First-principles data

GGA-PBEsol predicts that Fe_Sn in rock salt SnTe [Fm-3m, No. 225] (1/16 substitution) has a cell spin magnetic moment of 4 Bohr magnetons and a maximum local spin moment of 3.175 Bohr magnetons.

PBEsol+SOC predicts that Gd_Sc in 2H-CuScO2 (1/8 substitution) has a cell spin magnetic moment of 6.954 Bohr magnetons, a maximum local spin moment of 6.701 Bohr magnetons and a largest orbital moment magnitude on any atom of 0.023 Bohr magnetons.

r²SCAN+rVV10 gives neutral V_Co in CoBaF6 [R-3m, No. 166] (32 atoms per supercell) (remark: doubtful: the run may have ended in a false, metastable or unconverged electronic or spin state) a cell spin magnetic moment of 7 Bohr magnetons and a maximum local spin moment of 1.179 Bohr magnetons.

r²SCAN predicts that neutral V_Au in AuKRbP [Amm2, No. 38] (32 atoms per supercell) (remark: doubtful: the moment doesn't fit the electron count, so bands are partly filled on this k-mesh) has a cell spin magnetic moment of 0.885 Bohr magnetons and a maximum local spin moment of 0.174 Bohr magnetons.

GGA-PBEsol predicts that a neutral N vacancy (site 2 of 6) in Ga3Al4BN8 [Cm] (48-atom cell) has a cell spin magnetic moment of 1 Bohr magnetons and a maximum local spin moment of 0.067 Bohr magnetons.

mTASK gives F_O (site 5 of 12) in RbHSeO4 [P1, No. 1] (x_F = 8.33%) a cell spin magnetic moment of 1 Bohr magnetons and a maximum local spin moment of 0.235 Bohr magnetons.

GGA-PBEsol gives neutral V_Hf in ZrHfLa2O7 [Imma, No. 74] (44 atoms per supercell) a cell spin magnetic moment of 4 Bohr magnetons and a maximum local spin moment of 0.487 Bohr magnetons.

DSH gives neutral V_W (site 2 of 3) in ordered W0.75Mo0.25Se0.25Te1.75 [P3m1, No. 156] (36 atoms per supercell) (remark: doubtful: the moment doesn't fit the electron count, so bands are partly filled on this k-mesh) a cell spin magnetic moment of 2.5 Bohr magnetons and a maximum local spin moment of 0.270 Bohr magnetons.

optB88-vdW gives neutral V_Cd (next to 1 Se and 3 Te) in ordered CdS0.2Se0.2Te0.6 [Cm, No. 8] (30 atoms per supercell) a cell spin magnetic moment of 0.019 Bohr magnetons and a maximum local spin moment of 0.005 Bohr magnetons.

GGA-PBEsol gives As_P (site 2 of 2) in TiLiP2O7 [P21, No. 4] (1/8 substitution) a cell spin magnetic moment of 2 Bohr magnetons and a maximum local spin moment of 0.672 Bohr magnetons.

HSE gives Co_Ru in Al4Ni2RhRu [P4/mmm, No. 123] (1/4 substitution) (remark: doubtful) a cell spin magnetic moment of 5.715 Bohr magnetons.

r²SCAN gives Bi_Ge (4-fold site) in ordered SnGe1.5Si0.5N4 [Imm2, No. 44] (1/6 substitution) (remark: doubtful) a cell spin magnetic moment of 0.248 Bohr magnetons and a maximum local spin moment of 0.055 Bohr magnetons.

HSE gives neutral Nb_i in Nb2BaLi2O7 [I4/mmm, No. 139] (24 atoms per supercell) (remark: doubtful) a cell spin magnetic moment of 0.000 Bohr magnetons and a maximum local spin moment of 0.001 Bohr magnetons.

r²SCAN gives Pb substituting for Bi in UBi2O6 [P-3m1] (1 in 8) a cell spin magnetic moment of 0.997 Bohr magnetons and a maximum local spin moment of 0.251 Bohr magnetons.

r²SCAN+rVV10 gives Si_P in ZrP2O7 [Pnnm, No. 58] (1/8 substitution) a cell spin magnetic moment of 1 Bohr magnetons and a maximum local spin moment of 0.284 Bohr magnetons.

HSE predicts that Au_W in tetragonal WO3 [P4/ncc, No. 130] (1/8 substitution) has a cell spin magnetic moment of 1 Bohr magnetons and a maximum local spin moment of 0.779 Bohr magnetons.

GGA-PBEsol gives Be_Bi in Bi2O2Se [I4/mmm, No. 139] (1/10 substitution) (remark: doubtful: the moment doesn't fit the electron count, so bands are partly filled on this k-mesh) a cell spin magnetic moment of 0.700 Bohr magnetons and a maximum local spin moment of 0.117 Bohr magnetons.

HSE predicts that a neutral Mn-on-Cr antisite in a sheet of MnCr2O8 (33-atom cell) has a cell spin magnetic moment of 10 Bohr magnetons and a maximum local spin moment of 2.728 Bohr magnetons.

r²SCAN gives neutral V_Li (site 3 of 5) in Li8TeSe3O16 [P2, No. 3] (28 atoms per supercell) a cell spin magnetic moment of 1.001 Bohr magnetons.

rVV10 gives neutral V_Mo (next to 3 S and 3 Se) in Mo2WS3Se3 [P3m1, No. 156] (36 atoms per supercell) (remark: doubtful: the moment doesn't fit the electron count, so bands are partly filled on this k-mesh) a cell spin magnetic moment of 1.439 Bohr magnetons and a maximum local spin moment of 0.210 Bohr magnetons.

TASK predicts that vanadium replacing Si in CdNa2SiSe4 [I-4, No. 82] (1/4 substitution) has a cell spin magnetic moment of 0.990 Bohr magnetons and a maximum local spin moment of 1.336 Bohr magnetons.

r²SCAN gives Bi_Ca in alpha-PbO2-type CaCl2 (1/8 substitution) a cell spin magnetic moment of 1 Bohr magnetons and a maximum local spin moment of 0.438 Bohr magnetons.

GGA-PBEsol gives a neutral Rb vacancy in RbLiCrO4 [P31c] (42-atom cell) a cell spin magnetic moment of 1 Bohr magnetons and a maximum local spin moment of 0.068 Bohr magnetons.

r²SCAN predicts that Te substituting for Br in Cs2SnBr2Cl4 [I4/mmm] (1 in 8) has a cell spin magnetic moment of 1 Bohr magnetons and a maximum local spin moment of 0.442 Bohr magnetons.